Calculated properties

formula, space group, case, method, remark, result, expt.
Li9Al4, P-1, "Si substituting for Al (site 2 of 2), 1 in 8", DFT (PBEsol), -, DOS near EF (about ±0.4 eV) 0.242 states/eV per atom, -
Nb₃CN₂, #139, "point defect Ta_{Nb} (next to 1 C and 5 N), 6.67% Ta", DFT (PBEsol), "doubtful: the cells may differ in a second way, such as a distortion that only some of them made, so their differences needn't come from the stated change", DOS near EF (about ±0.4 eV) 0.398 states/eV per atom, -
NbMoSe4, P-6m2, "neutral Se vacancy (next to 3 Mo), 24-atom cell", r2SCAN+D3(BJ), -, DOS near EF (about ±0.4 eV) 0.451 states/eV per atom, -
Ta2NbSi6, C222, "neutral Nb vacancy, 36-atom cell", DFT (PBE), -, DOS near EF (about ±0.4 eV) 0.311 states/eV per atom, -
body-centered cubic Mg, -, -, LDA (VWN), -, DOS near EF (about ±0.4 eV) 0.429 states/eV per atom, -
RuNi₂AgAl₄, #166, "neutral point defect Ru_{Ni}, 32-atom cell", DFT (PBE), -, DOS near EF (about ±0.4 eV) 0.344 states/eV per atom, -
LiSb, P4/mmm, "Au substituting for Li, 1 in 16", SCAN, doubtful, DOS near EF (about ±0.4 eV) 0.342 states/eV per atom, -
AgY, #221, "neutral point defect Y_{Ag}, 32-atom cell", revTPSS, -, DOS near EF (about ±0.4 eV) 1.012 states/eV per atom, -
Ta₂CN, #44, -, SCAN, -, DOS near EF (about ±0.4 eV) 0.463 states/eV per atom, -
YRu₃B₂, #191, "neutral point defect Ru_{Y}, 36-atom cell", DFT (PBEsol), -, DOS near EF (about ±0.4 eV) 0.651 states/eV per atom, -
TiIrO4, Cmmm, "Cl substituting for O (next to 1 Ir and 2 Ti), 1 in 16", DFT (PBEsol), -, DOS near EF (about ±0.4 eV) 0.344 states/eV per atom, -
Ca₂Ir₃O₈, #166, -, optB86b-vdW, "doubtful: the average over energy may be far from the value at the Fermi level itself, and can even change the other way", DOS near EF (about ±0.4 eV) 0.496 states/eV per atom, -
Cu2Sb-type Fe₂As, -, -, revTPSS, -, DOS near EF (about ±0.4 eV) 0.896 states/eV per atom; spin polarization near EF -49.12 %; highest spin moment of any atom 2.606 μ_B, "ordered moment = 2.05 μB (for Fe, 290 K, Fe II site)"
TaWMo, #107, "point defect Nb_{W}, 20% Nb", PBE+SOC, -, DOS near EF (about ±0.4 eV) 0.514 states/eV per atom, -
TaNbCN, #156, "point defect Zr_{Nb}, 25% Zr", r2SCAN meta-GGA, -, DOS near EF (about ±0.4 eV) 0.388 states/eV per atom, -
ε-ZrH₂, -, "neutral point defect Hᵢ, 24-atom cell", DFT-LDA, -, DOS near EF (about ±0.4 eV) 0.264 states/eV per atom, -
Al₂B₃N₂P₃, #8, -, DFT-LDA, -, DOS near EF (about ±0.4 eV) 0.121 states/eV per atom, -
NbRu2Al, Fm-3m, "Pb substituting for Al, 1 in 8", optB88-vdW, -, DOS near EF (about ±0.4 eV) 0.353 states/eV per atom, -
ordered Hf₀.₅Ti₀.₅Si₂, #38, "point defect Ga_{Si} (site 3 of 4), 25% Ga", DFT (PBEsol), -, DOS near EF (about ±0.4 eV) 0.292 states/eV per atom, -
Co₉S₈, #139, -, r2SCAN meta-GGA, -, DOS near EF (about ±0.4 eV) 0.411 states/eV per atom, -
Th4Al7Zn, Cmm2, close pair, r2SCAN+SOC, -, DOS near EF (about ±0.4 eV) 0.726 states/eV per atom, -
Ti₂RuAl, #123, -, DFT-LDA, "doubtful: the average over energy may be far from the value at the Fermi level itself, and can even change the other way", DOS near EF (about ±0.4 eV) 0.815 states/eV per atom, -
Mn₄Co₃NiAl₄Si₄, #215, -, DFT (PBEsol), doubtful, DOS near EF (about ±0.4 eV) 0.582 states/eV per atom, -
CaIn₂, #194, "point defect Ga_{In}, under -2.4% of biaxial strain in the (0001) plane, 25% Ga", DFT-LDA, -, DOS near EF (about ±0.4 eV) 0.180 states/eV per atom, -